Simulation summary

crystal  symmetry  case  functional  remark  result  measured
Al6Si5  R-3c  -1% uniaxial strain along [0001]  MN12-SX  -  calculated band gap 1.13 eV  -
MgLuCu2  Cmcm  -  DFT-PBEsol  -  volume 18.1 Å³ per atom  -
Ca2CrP3  P-1  ε_biax = -1% in the (001) plane  DFT-PBEsol  -  volume 18.9 Å³ per atom  -
NaLiZnTe2  P3m1  -  TPSSh  -  calculated smallest direct gap 1.660 eV  -
B2 MgO  -  at 16 gigapascals  TPSS  -  hole mass (harmonic mean over directions) 1.081 m_e  -
Ni4CuSn2Sb  I4/mmm  -  PET-OMat-S (machine-learned potential)  -  volume 16.8 Å³ per atom  -
Ta7Ni  I4/mmm  -  DFT-PBEsol  -  volume 16.8 Å³ per atom  -
Sc4SiGeS2  Cmmm  -  DFT-PBEsol  -  density of states within about 0.2 eV of the Fermi level 0.239 states/eV per atom  -
Ca2NbO4  I4/mmm  -  SevenNet-0 (machine-learned potential)  without LO-TO splitting  top optical phonon 627 cm⁻¹  -
TiCo8  I4/mmm  -  mBEEF  doubtful: it includes the strain energy of another functional's geometry  energy of formation -0.15 eV per atom  -
TiCoGeSi  Pmn2_1  -  MACE-MPA-0 (machine-learned potential)  -  volume 13.5 Å³ per atom  -
Li2ZnBr2I2  P1  +2% uniaxial strain along [010]  SG4  -  mean electron mass 0.38 electron masses  -
MnRuPt6  Fm-3m  -  SevenNet-l3i5 (machine-learned potential)  -  energy of formation -0.16 eV per atom  -
Cs4Mg2Cd2Sb3As  Fmm2  -  PBE0-1/3  -  calculated smallest direct gap 2.016 eV  -
YScAl2N4  I-4m2  -  DFT-r2SCAN  doubtful  mean electron mass 0.43 electron masses  -
CsRb2AsO4  I-42m  -  optB88-vdW  doubtful  hole mass (harmonic mean over directions) 3.807 m_e  -
CaPt4O8  R-3m  -  MS0  doubtful: it includes the strain energy of another functional's geometry  energy of formation -0.78 eV per atom  -
ScHfAu4Si2  Amm2  -  r2SCAN+SOC  -  density of states within about 0.2 eV of the Fermi level 0.273 states/eV per atom  -
MgAg2F8  I422  -  DFT-PBEsol  -  energy of formation -1.66 eV per atom  -
Sc6S2OSe6  Imm2  -  SCAN  doubtful: it includes the strain energy of another functional's geometry  energy of formation -1.85 eV per atom  -
ordered HfTe0.5Se0.5  P-6m2  -  BEEF-vdW  -  energy of formation -0.73 eV per atom  -
PbCO3  Pmmn  -  HSE06+BSE  -  binding energy of the lowest direct exciton 0.787 eV; energy of the lowest bright exciton 4.493 eV; refractive index at 589 nm with excitons 2.175  PbCO3 (cerussite, Pnma): refractive index 1.99 (at 589 nm, mean over optical directions)
La4PdAg3  Pmm2  biaxially strained by +1.5% in the (001) plane, cell otherwise fixed  DFT-HSE06  -  density of states within about 0.2 eV of the Fermi level 0.757 states/eV per atom; energy relative to the unstrained cell 4.089 meV/atom; mean in-plane stress, positive in tension 1.464 GPa  -
LaYSbBi  R3m  uniaxially strained by +1% along [11-20]  PET-MAD-S 1.6 (machine-learned potential)  -  volume 33.5 Å³ per atom  -